Calculated properties

ωB97M-V/SMD//B3LYP-D4 predicts that the aqueous-phase H2O2 oxidation of the Si(SiH3)2(OH)-SiH3 cluster model of Si at its Si-Si bond (3 additional explicit water molecules, 1 M etchant, stepwise oxidation) (remark: this method missed its lab check) has a gas-phase electronic component of the free-energy barrier at 25 °C of 21.2 kJ mol⁻¹, an implicit solvation contribution to the free energy barrier at 25 °C of 22.1 kJ mol⁻¹, a zero-point vibrational energy (ZPVE) contribution to the Gibbs energy of activation at 25 °C of 0.9 kJ mol⁻¹, a thermal contribution to the activation enthalpy (excluding zero-point energy) at 25 °C of -4.7 kJ mol⁻¹ and a −TΔS contribution to ΔG‡ at 25 °C of 63.8 kJ mol⁻¹.
r2SCAN+rVV10 gives boron-doped wurtzite GaN (16.7% of cation sites) (uniform switching path through layered-hexagonal, (0001) film, ε_biax = -3%, one quasirandom Ga40B8N48 cell) a saddle-point volume per cation site of 22.71 Å3, a lattice parameter ratio c/a of the transition-state structure of 1.986 and a calculated energy band gap (at the transition state) of 2.34 eV.
transition-state theory on r2SCAN+rVV10 (no better than guessing on published processes) predicts that the initial uptake of bis(ethylcyclopentadienyl)ruthenium after the inhibitor 1,3-dimethylimidazol-2-ylidene (100 Pa; a full layer wherever it stays) on clean Ru(0001) vs. amorphous SiO2 with 4.1 OH/nm² (p_precursor = 10 Pa) (remark: this method missed its lab check on sticking probabilities; first steps on ideal surfaces, not a film's selectivity; one patch of a glass that a learned potential made; the limits are for a further step that takes 1 s or no time; the slab has a lower form; this approach missed its lab check on selectivity; uptake on Ru(0001) is rough; uptake on SiO2 is rough) has a log10 uptake-rate ratio, Ru(0001) over SiO2, at 150 °C (lower bound) of -8.3 and an upper estimate of log10 of the uptake rate on Ru(0001) relative to SiO2 at 150 °C of -5.9.
r2SCAN meta-GGA predicts that an O atom (bonded to 2 In and 2 Zn; 3.00 Å from the defect) at an O vacancy (charge +2; the missing O was bonded to 3 In and 1 Zn; nearest metals In at 2.3 Å, In at 2.3 Å, Zn at 2.6 Å, In at 2.6 Å and In at 3.7 Å) in amorphous In-Ga-Zn oxide (In:Ga:Zn = 5:1:3) (remark: such values missed their lab check; a learned potential made the glass) has an electric quadrupole coupling constant C_Q of the O-17 nucleus of -2.80 MHz and an asymmetry parameter of the nuclear quadrupole interaction of 0.77.
LAK on r2SCAN geometries gives an O atom (neighbours Ga at 1.84 Å (which has 5 O), Ga at 1.85 Å (3 O), Zn at 2.04 Å (5 O); 3.39 Å from the defect) at an O vacancy holding two H (charge +1; as H2; the missing O was bonded to 3 Ga; nearest metals Ga at 1.7 Å, Ga at 2.6 Å, Ga at 2.8 Å, Ga at 2.9 Å and Ga at 3.4 Å) in amorphous Ga-Zn oxide (Ga:Zn = 5:1) (remark: not checked against measurements; a learned potential made the glass; this form is never the stable one in HSE06) a ¹⁷O isotropic hyperfine coupling constant of -66.5 MHz, a smallest-magnitude ¹⁷O A-tensor principal component of -53.3 MHz, an intermediate-magnitude ¹⁷O A-tensor principal component of -53.5 MHz and a ¹⁷O hyperfine tensor eigenvalue of greatest magnitude of -92.8 MHz.
optB88-vdW//r2SCAN+rVV10 gives the reaction HfCp(NMe2)3 → Hf(C5H5)(NMe2)2* + NMe2* (HfCp(NMe2)3 = (cyclopentadienyl)tris(dimethylamido)hafnium) at a full inhibitor layer of diethyl sulfide (bound by Et2S → C2H5S* + C2H5*; 2.7 per nm²) on bare tungsten(110) (slab cell with a surface area of 1.48 nm²) (remark: not checked against measurements; from a constrained structure, not a true saddle; the inhibitors move aside, over an unknown barrier) an apparent barrier (transition state vs. separated reactants) of 1.93 eV, a barrier height measured from the adsorbed state of 2.86 eV and a ΔETS, inhibited minus uninhibited surface, each at its best site of 4.16 eV.
DD-PBE0 on HSE06 geometries gives C on O's site in MgO [Fm-3m] (charge +2, spin 1, about C2v symmetry, nucleus: O with 6 Mg at 2.09 to 2.16 Å, 2.78 Å from the atom with the most spin, mean of 4 alike) (remark: this charge is never the stable one; the sign means little, as η is near 1) a quadrupolar coupling constant χ of oxygen-17 of 0.96 MHz.
r2SCAN meta-GGA gives interstitial Rh in amorphous Cu50Zr50 (relaxed from the largest voids, site-averaged) (remark: this method missed its lab check; a learned potential made the glass; other atoms move most in some hops; single hops understate the barrier to diffusion) a lowest single-hop migration barrier of 0.79 eV.
RPBE on rev-vdW-DF2 geometries gives one Al atom on free-standing monolayer 1H-NbS2 with two S vacancies, one in each face and as close as they can be (remark: not checked against measurements) a through-sheet diffusion barrier from where the atom lands of 1.57 eV.
DFT (PBEsol) gives ytterbium-doped wurtzite AlN (8.33% of cation sites) (cell and ions relaxed to zero stress, one Al44Yb4N48 SQS cell, single ferroelectric domain) (remark: not checked against measurements) a stiffness tensor element c11 of 340 GPa, a stiffness tensor element c12 of 138 GPa, a stiffness tensor element c13 of 116 GPa, a stiffness tensor element c33 of 302 GPa and a stiffness tensor element c44 of 102 GPa.
rev-vdW-DF2//r2SCAN+rVV10 gives the reaction AlMe2(OiPr) → AlMe2* + OiPr* (AlMe2(OiPr) = isopropoxodimethylaluminium) on bare Cu(111) (0.88 nm² cell) (remark: not checked against measurements) an energy change of reaction from isolated reactants to adsorbed products of -0.46 eV.
r2SCAN meta-GGA predicts that an O vacancy with added 2 H near the interface of amorphous SiO2 on amorphous InGaZnO4 (model 2) (d_int = 6.6 Å (in a-InGaZnO4, from interface #1)) (remark: one site in one model; a nearby site is lower; a lower state of another sort isn't counted; a lower structure may be missing; the passivant doesn't stay bonded at the defect; includes a wider rearrangement of the stack; an unsure charge correction; not checked against measurements) has a reaction energy for defect passivation using H2 molecules as source or sink of atoms, Fermi level at the middle of the amorphous InGaZnO4 band gap (exothermic negative) of -5.65 eV.
r2SCAN meta-GGA gives vacancy-mediated Co diffusion in pentatitanium trisilicide [P63/mcm, No. 193] (replacing titanium, with a titanium-site vacancy as its partner) a magnetic moment of Co at the transition state of 1.37 μ_B, a relaxation volume at the saddle point of -5.7 Å3, a nearest cobalt-silicon distance at the transition state of 2.50 Å and a nearest cobalt-titanium distance at the transition state of 2.53 Å.
r2SCAN + Landauer transport predicts that fcc-Ag Σ9(114) GB (symmetric tilt, [1-10] axis) (remark: this method missed its lab check; a lower structure may exist; may depend on the cell's size) has a specific resistance (resistance × area) of 0.106 fΩ m², a mean electron reflection probability of 8.46 % and a Landauer conductance per unit cross-sectional area of 0.7975 ×10¹⁵ S/m².
HSE06 on r2SCAN+rVV10 geometries gives vacancy-compensated Ba-doped HfO2 (monoclinic, P21/c) with 3.12% Ba on cation sites and 1.56% vacancies on O sites (epitaxially strained to the (001) plane of the polar phase at 0% biaxial strain, in its own lowest-energy orientation, single Hf31BaO63 SQS) (remark: not checked against measurements) a calculated energy band gap (counting any defect levels) of 5.71 eV.
RPBE//r2SCAN+rVV10 predicts that the etch step (*N)3Si(NH2) + HF(g) + H2O(g) → (*N)2SiF(NH2) + *NH + H2O(g) (HF breaking the Si-N back bond, with H2O as the proton's relay) on a-Si3N4 with 4.3 NH2/nm² and 4.3 NH/nm² (initial coordination shell of the reacting Si: 4 N at 1.72, 1.75, 1.77 and 1.77 Å, scissile bond 1.77 Å, supercell area 1.16 nm²) (remark: not checked against measurements; its edge-sharing tetrahedra may be unusually reactive; one patch of a glass that a learned potential made; one site of one small amorphous model; the surface is metastable, as it has a lower form) has a relative energy of the separated products (separated reactants = 0) of -0.61 eV, a reaction energy from separated reactants to adsorbed products of -0.67 eV and a desorption energy E_des of the volatile product of 0.05 eV.